DFT results

Al2ZnAu2 (space group Pmmn)
functional: r2SCAN meta-GGA
remark: metallic, and in good metals electrons carry most of the heat
ratio of bulk to shear moduli (K/G): 3.11
speed of sound (longitudinal): 4.12 km s⁻¹
transverse sound velocity: 1.95 km s⁻¹
Debye sound velocity v_D: 2.20 km s⁻¹
Debye temp.: 254 K
minimum lattice thermal conductivity: 0.67 W/m-K

LuSI (space group Pmmn)
functional: r2SCAN+rVV10
ratio of bulk to shear moduli (K/G): 1.35
speed of sound (longitudinal): 2.85 km s⁻¹
transverse sound velocity: 1.74 km s⁻¹
Debye sound velocity v_D: 1.92 km s⁻¹
Debye temp.: 180 K
minimum lattice thermal conductivity: 0.35 W/m-K